First-principles data

We ran PBEsol on HfNbC<sub>2</sub> (R-3m) (remark: doubtful: it includes the strain energy of another functional's geometry) and found that its ΔH<sub>f</sub> is -0.8 eV/atom.
When platinum dibismuthide (PtBi<sub>2</sub>) (I4/mmm) is calculated with MACE-MPA-0 (machine-learned potential), the ΔH<sub>f</sub> is -0.1 eV/atom.
We ran LDA on BaSr2Ti3O9 (P-3m1) and found that its ΔH<sub>f</sub> is -3.6 eV/atom.
We ran RPBE on WC-type vanadium(III) nitride (P-6m2) (remark: doubtful: it includes the strain energy of another functional's geometry) and found that its ΔH<sub>f</sub> is -0.9 eV/atom. As measured, VN (Fm-3m) has a formation enthalpy of -217.2 kJ/mol (298 K).
We ran PBE+D3(BJ) on an isolated sheet of In<sub>3</sub>GaSe<sub>4</sub> (remark: doubtful: it includes the strain energy of another functional's geometry) and found that its ΔH<sub>f</sub> is -0.4 eV/atom.
When Hf<sub>4</sub>ZrS<sub>10</sub> (C2/m) is calculated with SevenNet-0+D3(BJ) (machine-learned potential), the ΔH<sub>f</sub> is -1.7 eV/atom.
When HfZrO4 (Pmmn) is calculated with r2SCAN (remark: doubtful: it includes the strain energy of another functional's geometry), the ΔH<sub>f</sub> is -3.8 eV/atom.
We ran rev-vdW-DF2 on ScSnSbTe<sub>4</sub> (R3m) and found that its ΔH<sub>f</sub> is -0.6 eV/atom.
When rock-salt indium mononitride (Fm-3m) is calculated with optB88-vdW, the ΔH<sub>f</sub> is 0.0 eV/atom. As measured, InN (P63mc) has a formation enthalpy of -4.8 kcal/mol (298 K).
We ran revTPSS on Cs<sub>2</sub>TeSe<sub>2</sub> (Cmc2<sub>1</sub>) (remark: doubtful: it includes the strain energy of another functional's geometry) and found that its ΔH<sub>f</sub> is -0.9 eV/atom.
When Mn<sub>2</sub>P<sub>2</sub>S<sub>3</sub>Te<sub>3</sub> (Cm) is calculated with rev-vdW-DF2, the ΔH<sub>f</sub> is -0.2 eV/atom.
When an isolated sheet of tungsten(IV) telluride (WTe<sub>2</sub>) (Pmn2<sub>1</sub>) (number of layers: 1) is calculated with PET-OMAD-S (machine-learned potential) (remark: doubtful: it includes the strain energy of another functional's geometry), the ΔH<sub>f</sub> is -0.1 eV/atom.
We ran MACE-MPA-0 (machine-learned potential) on Rb<sub>2</sub>Pd<sub>3</sub>Te<sub>4</sub> (Fddd) and found that its ΔH<sub>f</sub> is -0.6 eV/atom.
We ran MACE-MPA-0 (machine-learned potential) on BaSrCu4B4O12 (I422) (remark: not the ground state) and found that its ΔH<sub>f</sub> is -2.0 eV/atom.
We ran PBEsol on ThGeSe (I4/mmm) and found that its ΔH<sub>f</sub> is -1.3 eV/atom.
When V<sub>6</sub>Bi<sub>3</sub>Sb (R3m) is calculated with rev-vdW-DF2 (remark: doubtful: it includes the strain energy of another functional's geometry), the ΔH<sub>f</sub> is 0.1 eV/atom.
When RhAg3 (Cmmm) is calculated with revTPSS (remark: doubtful: it includes the strain energy of another functional's geometry), the ΔH<sub>f</sub> is 0.2 eV/atom.
We ran PET-OMat-S (machine-learned potential) on VCoNiSi6 (I4mm) and found that its ΔH<sub>f</sub> is -0.3 eV/atom.
When Pb<sub>3</sub>Sn<sub>2</sub>Se<sub>3</sub>S<sub>2</sub> (Cm) is calculated with LAK (remark: doubtful: it includes the strain energy of another functional's geometry), the ΔH<sub>f</sub> is -0.6 eV/atom.
We ran MACE-MPA-0 (machine-learned potential) on Al<sub>4</sub>PAs<sub>3</sub> (Pm) and found that its ΔH<sub>f</sub> is -0.5 eV/atom.
When CsSnI<sub>2</sub>Cl (P4/mmm) is calculated with WC (remark: doubtful: it includes the strain energy of another functional's geometry), the ΔH<sub>f</sub> is -1.2 eV/atom.
We ran PBE+D3(BJ) on a sheet of HfZrS2Te2 (Pm) (1 layer) and found that its ΔH<sub>f</sub> is -1.2 eV/atom.
When a sheet of ZrTiSe2Te2 (Pm) (1 layer) is calculated with PBE+D3(BJ), the ΔH<sub>f</sub> is -0.9 eV/atom.
We ran PBEsol on Sn<sub>3</sub>Ge<sub>3</sub>Se<sub>3</sub>Te<sub>2</sub>S (Amm2) and found that its ΔH<sub>f</sub> is -0.2 eV/atom.